DFT results

Compound & Space group & Case & Method & Remark & Result \\
\hline
GeNV3 & Cmcm, orthorhombic & +3.6% biaxial strain in the (001) plane & CHGNet 0.3.0 (machine-learned potential) & - & strain energy 10.43 meV atom⁻¹; ⟨σ_∥⟩ (tension positive) 4.204 GPa \\
Al3BN6Sc2 & R3, rhombohedral & +3% biaxial strain in the (0001) plane, other dimensions held & PBEsol & - & strain energy 24.88 meV atom⁻¹; ⟨σ_∥⟩ (tension positive) 12.11 GPa \\
monoclinic AlNbO4 & C2/m & +3% shear strain between [100] and [010] & r2SCAN & - & strain energy 2.115 meV atom⁻¹; shearing stress 1.924 GPa \\
wolframite InNbO4 & - & +1.5% uniaxial strain along [010], other dimensions held & PET-OMat-S (machine-learned potential) & - & strain energy 1.905 meV atom⁻¹; axial stress under uniaxial loading (tensile positive) 3.159 GPa \\
Au6CuAl2 & C2/m & +2.4% biaxial strain in the (001) plane & MACE-MPA-0 (machine-learned potential) & - & strain energy 5.291 meV atom⁻¹; ⟨σ_∥⟩ (tension positive) 2.090 GPa \\
Co3FeV2 & C2, monoclinic & +1.5% biaxial strain in the (001) plane & PBEsol & doubtful & strain energy 6.422 meV atom⁻¹ \\
Cs3I2ORb & Immm, orthorhombic & +2% biaxial strain in the (001) plane, other dimensions held & LDA & - & strain energy 3.464 meV atom⁻¹; ⟨σ_∥⟩ (tension positive) 0.685 GPa \\
AlRu9 & P-6m2, hexagonal & -1% biaxial strain in the (11-20) plane & PET-OMat-S (machine-learned potential) & - & strain energy 4.985 meV atom⁻¹; ⟨σ_∥⟩ (tension positive) -5.845 GPa \\
Co2O4PdSi & Fmm2, orthorhombic & +3% biaxial strain in the (001) plane & MACE-MPA-0 (machine-learned potential) & - & strain energy 7.180 meV atom⁻¹; ⟨σ_∥⟩ (tension positive) 2.645 GPa \\
SeTe7Zn8 & Pmm2, orthorhombic & +2.4% shear strain between [100] and [001] & Stillinger-Weber (force field) & - & strain energy 1.306 meV atom⁻¹; shearing stress 0.634 GPa \\
As5Bi3Te6 & Pm, monoclinic & -1% biaxial strain in the (001) plane & MACE-MPA-0+D3(BJ) (machine-learned potential) & - & strain energy 0.955 meV atom⁻¹; ⟨σ_∥⟩ (tension positive) -0.525 GPa \\
Pb2SnS3 & Pmmn & +1% biaxial strain in the (001) plane, other dimensions held & r2SCAN & - & strain energy 2.052 meV atom⁻¹; ⟨σ_∥⟩ (tension positive) 1.285 GPa \\
AuCl3 & P21/c, monoclinic & -1% uniaxial strain along [100] & rev-vdW-DF2 & - & strain energy 0.165 meV atom⁻¹; axial stress under uniaxial loading (tensile positive) -0.182 GPa \\
CH3SiNO & Pnma, orthorhombic & -2% biaxial strain in the (001) plane & rVV10 & - & strain energy 0.575 meV atom⁻¹; ⟨σ_∥⟩ (tension positive) -0.400 GPa \\
In2Al4PSb5 & Cm & -3.6% biaxial strain in the (001) plane, other dimensions held & MACE-MPA-0 (machine-learned potential) & - & strain energy 32.98 meV atom⁻¹; ⟨σ_∥⟩ (tension positive) -5.314 GPa \\
Sc2Te3 & Fddd & +1.2% shear strain between [100] and [001] & GAM & - & strain energy 0.264 meV atom⁻¹; shearing stress 0.222 GPa \\
Al2RuTi & F-43m, cubic & +2.25% biaxial strain in the (111) plane & PBEsol & - & strain energy 15.57 meV atom⁻¹; ⟨σ_∥⟩ (tension positive) 7.531 GPa \\
AuPd2Pt & P4/mmm, tetragonal & +2% biaxial strain in the (001) plane & PET-OMat-S (machine-learned potential) & - & strain energy 3.570 meV atom⁻¹; ⟨σ_∥⟩ (tension positive) 1.755 GPa \\
As4B2GaIn & P1, triclinic & +1.5% biaxial strain in the (001) plane & SevenNet-0+D3(BJ) (machine-learned potential) & - & strain energy 1.767 meV atom⁻¹; ⟨σ_∥⟩ (tension positive) 1.007 GPa \\
As4Ga6InP3 & R3m, rhombohedral & +1% biaxial strain in the (0001) plane & PET-OMAD-S+D3(BJ) (machine-learned potential) & - & strain energy 2.003 meV atom⁻¹; ⟨σ_∥⟩ (tension positive) 1.496 GPa \\
AgBaBiSr & F-43m, cubic & +2% biaxial strain in the (111) plane, other dimensions held & LDA & - & strain energy 6.359 meV atom⁻¹; ⟨σ_∥⟩ (tension positive) 1.580 GPa \\
orthorhombic BaSi2 & Pnma & +1.5% biaxial strain in the (010) plane & PET-OMAD-S+D3(BJ) (machine-learned potential) & - & strain energy 2.380 meV atom⁻¹; ⟨σ_∥⟩ (tension positive) 0.964 GPa \\
rhombohedral Al4C3 & - & +1.2% shear strain between [1-100] and [11-20] & PET-OMAD-S (machine-learned potential) & - & strain energy 0.457 meV atom⁻¹; shearing stress 1.065 GPa \\
AgAs2In3Te2 & P-4m2, tetragonal & +1.5% shear strain between [001] and [100] & OFR2 & - & strain energy 0.488 meV atom⁻¹; shearing stress 0.345 GPa \\
Co4Ni & Immm, orthorhombic & -1% biaxial strain in the (100) plane & PBEsol & doubtful & strain energy 3.179 meV atom⁻¹ \\
C6H8N10O10 & P-1, triclinic & -0.5% biaxial strain in the (001) plane & PET-OMAD-S+D3(BJ) (machine-learned potential) & - & strain energy 0.028 meV atom⁻¹; ⟨σ_∥⟩ (tension positive) -0.131 GPa \\
Ge10PbSn5 & P3m1, trigonal & -1% biaxial strain in the (0001) plane & PET-OMat-S (machine-learned potential) & - & strain energy 1.843 meV atom⁻¹; ⟨σ_∥⟩ (tension positive) -1.015 GPa \\
C14H4S12 & P-1, triclinic & +2.4% biaxial strain in the (010) plane, other dimensions held & r2SCAN+D3(BJ)-ATM & - & strain energy 2.407 meV atom⁻¹; ⟨σ_∥⟩ (tension positive) 0.761 GPa \\
LaAlTiO5 & C2/c & +3% biaxial strain in the (001) plane & PBEsol & - & strain energy 15.98 meV atom⁻¹; ⟨σ_∥⟩ (tension positive) 6.819 GPa \\
Re3Ir & Pm-3m & +2% biaxial strain in the (001) plane & SCAN & doubtful & strain energy 19.17 meV atom⁻¹ \\
Bi2O6W & Aea2, orthorhombic & -4.5% biaxial strain in the (001) plane, other dimensions held & r2SCAN & - & strain energy 40.26 meV atom⁻¹; ⟨σ_∥⟩ (tension positive) -11.50 GPa \\
CdCu2Se2SiTe2 & Fmm2, orthorhombic & -1.5% biaxial strain in the (100) plane & r2SCAN & - & strain energy 3.806 meV atom⁻¹; ⟨σ_∥⟩ (tension positive) -1.573 GPa \\